Computed values

With r²SCAN, we obtain for trigonal hafnium nitride Hf2N (10-10) (P-3m1, #164) (slab thickness = 8.3 Å) a vacuum work function of 3.70 eV.
With HSE, we obtain for cubic La-Y-Cu compound LaYCu2 (110) (Fm-3m, #225) (slab thickness = 5.0 Å) a vacuum work function of 2.80 eV.
With HSE, we obtain for tetragonal magnesium lanthanum nitride MgLa2N2 (100) (I4/mmm, #139) (slab thickness = 9.3 Å) a vacuum work function of 2.51 eV.
With r2SCAN+rVV10, we obtain for a 2D sheet of monoclinic manganese tin selenide MnSnSe4 (P2/m, #10) (2 layers thick) (remark: doubtful) a vacuum work function of 5.88 eV.
With vdW-DF3-opt1, we obtain for orthorhombic lanthanum copper oxide La2Cu2O5 (100) (Pbam, #55) (slab thickness = 5.4 Å) a vacuum work function of 3.91 eV.
Calculations on a slab cut parallel to the (110) plane of Sc-Ni-Ag compound Sc5NiAg4 (film thickness ~9 Å, plane indexed on the ordered lattice) with GGA-PBEsol yield a vacuum work function of 3.53 eV.
Calculations on rhombohedral calcium lanthanum nitride Ca2LaN2 (11-20) (R-3m, #166) (slab thickness = 7.4 Å) with r2SCAN+SOC (remark: doubtful) yield a vacuum work function of 2.05 eV.
Calculations on tetragonal Sc-Au-Ga compound Sc4AuGa3 (110) (P4/mmm, #123) (slab thickness = 7.1 Å) with r2SCAN+D3(BJ)-ATM yield a vacuum work function of 3.99 eV.